r²SCAN predicts that CaCO3 in P212121 has a theoretical E_gap of 6.21 eV.
r²SCAN predicts that Li2MgTi3Sb2Te3 in No. 160 has a theoretical E_gap of 0.00 eV.
HSE predicts that AgHgCl4 in No. 14 has a theoretical E_gap of 0.00 eV.
r²SCAN gives NaZnAl2N3 in No. 55 a theoretical E_gap of 1.79 eV.
HSE predicts that ordered PbZr0.5Ti0.5O3 in No. 107 has a theoretical E_gap of 3.40 eV.
r²SCANh gives Cs2Au2Bi in P-3m1 a theoretical E_gap of 1.91 eV.
r²SCAN+rVV10 gives Ag2Zn3SiAs4 in No. 61 a theoretical E_gap of 0.57 eV.
DD-r²SCANH with spin-orbit coupling gives KGa2Te6Cl9 in No. 1 a theoretical E_gap of 2.97 eV.
r²SCAN+U gives Cu2ZnO4 in No. 227 a theoretical E_gap of 0.58 eV.
HSE predicts that BaS3O9 in Imm2 has a theoretical E_gap of 4.01 eV.
HSE gives CrRh3O6 in No. 146 a theoretical E_gap of 2.80 eV.
HSE gives SmTaON2 in No. 62 (remark: 4f levels left out) a theoretical E_gap of 1.82 eV.